| Crystal | Symmetry | System | Functional | Result |
|---|---|---|---|---|
| intermetallic Cu₂In | Fd3̄m | - | hybrid DFT (HSE06) | minimum optical phonon frequency ω_min at the Γ point (imaginary modes negative) 64.94 cm-1 |
| intermetallic PtCuAl₆ | P4/mmm | - | EAM (force field) | minimum optical phonon frequency ω_min at the Γ point (imaginary modes negative) 85.39 cm-1 |
| Nb₅CN₄ | P6̄m2 | - | DFT (PBEsol) | minimum optical phonon frequency ω_min at the Γ point (imaginary modes negative) 110.6 cm-1; phonon-limited basal-plane resistivity at room temperature 16.10 μΩ·cm; phonon-limited resistivity along the c axis at room temperature 47.29 μΩ·cm; total EPC strength λ 0.194; electron mean free path λ (300 K) 10.86 nm |
| intermetallic MoV₄ | I4/m | at the lattice parameters of MoFe₄ | MACE-MPA-0 (machine-learned potential) | minimum optical phonon frequency ω_min at the Γ point (imaginary modes negative) 212.1 cm-1 |
| CsKRb₂Mg₄P₄ | I4mm | - | DFT (r2SCAN) | minimum optical phonon frequency ω_min at the Γ point (imaginary modes negative) 64.29 cm-1; average high-frequency dielectric constant 5.529; zero-frequency electronic refractive index (directional average) 2.351; birefringence Δn (n_e − n_o) -0.196 |
| Ca2Au2AsSb | P3m1 | - | DFT (PBEsol) | minimum optical phonon frequency ω_min at the Γ point (imaginary modes negative) 53.30 cm-1 |
| Na2Bi2O2SSe | P4mm | -1.5% uniaxial strain along [001] | DFT (r2SCAN) | minimum optical phonon frequency ω_min at the Γ point (imaginary modes negative) -42.09 cm-1; average high-frequency dielectric constant 7.286; zero-frequency electronic refractive index (directional average) 2.699 |
| Nb3Cu2 | I4/mmm | - | hybrid DFT (HSE06) | minimum optical phonon frequency ω_min at the Γ point (imaginary modes negative) 99.68 cm-1 |